DFT results

| crystal | symmetry | case | method | remark | result |
|---|---|---|---|---|---|
| rhombohedral HgInPTe | No. 160 | +3% biaxial strain in (10-10), no Poisson relaxation | HSE12s | - | strain energy 20.28 meV per atom; average in-plane stress (tensile positive) 3.391 GPa |
| cubic NaMoTl2F6 | No. 225 | under biaxial strain of +2% in the (111) plane | PET-OMat-S (machine-learned potential) | - | strain energy 2.356 meV per atom; average in-plane stress (tensile positive) 1.070 GPa |
| cubic Rh4Sn3Pb5 | No. 215 | [110] axis strained uniaxially by +2.4% | DFT-HSE06 | - | strain energy 2.828 meV per atom; uniaxial stress (tension positive) 1.834 GPa |
| alpha-cristobalite germanium dioxide | - | [100] axis strained uniaxially by +2.25% | r2SCAN-L | - | strain energy 0.076 meV per atom; uniaxial stress (tension positive) 0.876 GPa |
| hexagonal VFeSb | No. 194 | +3% uniaxial deformation along [1-100], cell otherwise fixed | DFT-r2SCAN | doubtful: the cells may differ in a second way, such as a distortion that only some of them made, so their differences needn't come from the stated change | strain energy -22.85 meV per atom; uniaxial stress (tension positive) 0.564 GPa |
| trigonal In4Al2PSb5 | No. 156 | +3% biaxial strain in (0001), no Poisson relaxation | DFT-r2SCAN | - | strain energy 19.60 meV per atom; average in-plane stress (tensile positive) 3.088 GPa |
| monoclinic Co2NiSi3P6 | No. 5 | under biaxial strain of -2.4% in the (010) plane | SevenNet-0 (machine-learned potential) | doubtful: it relaxed to a cell whose proportions differ from the given one's by over 8% | strain energy 6.645 meV per atom; average in-plane stress (tensile positive) -2.510 GPa |
| orthorhombic ordered Mg0.8Zn0.2S0.4Se0.6 | No. 44 | under biaxial strain of +0.75% in the (001) plane | DFT-PBEsol | - | strain energy 0.403 meV per atom; average in-plane stress (tensile positive) 0.357 GPa |
| 3R-tungsten disulfide | No. 160 | +4.5% biaxial strain in (0001), no Poisson relaxation | PET-OMat-S+D3(BJ) (machine-learned potential) | - | strain energy 57.74 meV per atom; average in-plane stress (tensile positive) 10.94 GPa |
| tetragonal YRu2GeSi | No. 107 | +3% biaxial strain in (001), no Poisson relaxation | DFT-r2SCAN | - | strain energy 34.31 meV per atom; average in-plane stress (tensile positive) 10.10 GPa |
| orthorhombic CuSn4 | No. 68 | [010] axis strained uniaxially by -1% | HISS | doubtful | strain energy 0.836 meV per atom |
| ZrHf2SSe5 | P3m1 | -1% uniaxial strain along [11-20] | r2SCAN+rVV10 | - | strain energy 0.956 meV per atom; uniaxial stress (tension positive) -1.239 GPa |